Computed values

Compound & Symmetry & Method & r2SCAN gap with SOC [eV] \\
\hline
monoclinic strontium indium protactinium selenide Sr2In3PaSe6 & C2/m & r²SCAN+SOC & 0.92 \\
hexagonal LiAt & P63mc & r²SCAN+SOC & 2.95 \\
monoclinic Tl2K2Se2S & C2/m & r²SCAN+SOC & 0.29 \\
rhombohedral LaBaON & R3m & r²SCAN+SOC & 1.20 \\
rhombohedral LaCaNS & R3m & r²SCAN+SOC & 2.20 \\
monoclinic Bi2OF4 & C2/c & r²SCAN+SOC & 4.13 \\
CsGeSbTe3 & P21/m & r²SCAN+SOC & 0.68 \\
tetragonal cesium indium tin iodide CsInSnI4 & I4mm & r²SCAN+SOC & 0.80 \\